{"formula": "UFe2Ge2", "sg": "I4/mmm", "xc": "PBEsol", "spin polarization ratio near the Fermi energy [%]": 47.29, "max. atomic spin moment ms [μ_B]": 1.367}